DFT results

- Tl2PbSb2O5 [Imm2]: vdW-DF-cx D_calc 7.98 g cm⁻³, formation energy ΔEcp relative to the most competing phases 81 meV per atom
- Li2 Sc1 [P6/mmm, No. 191]: DFT-PBE largest site-resolved magnetic moment 0.34 μB, net magnetization 0.11 T, unsigned degree of spin polarisation at EF 11 %, FM stabilisation energy against the most favourable competing order 4 meV per magnetic atom
- Sr3P2S8 [P-3m1]: r²SCAN+rVV10 cell volume per atom 23.4 Å^3/atom
- Be2 H6 K1 Li1 [C2, No. 5]: DFT-r2SCAN ΔHf -0.29 eV/atom